DFT results

additional Cl atom in a-Ru37Ta37N26, in one cell, at the highest saddle of the easiest endless path, with nearby atoms Ru 2.25, Ru 2.26, Ru 2.33, Ru 2.37, Ru 2.44, Ta 2.47 Å away, without zero-point energy
functional: RPBE on rescaled r2SCAN geometries
remark: not checked against measurements; a site's energy may be too low, if the glass itself settled; a most stable site has a host atom moved to another place, and a lower one may have been missed; an unconverged hop may be higher; for H in metallic glasses such barriers are mostly above the measured ones; a learned potential made the glass
diffusion activation energy: 3.23 eV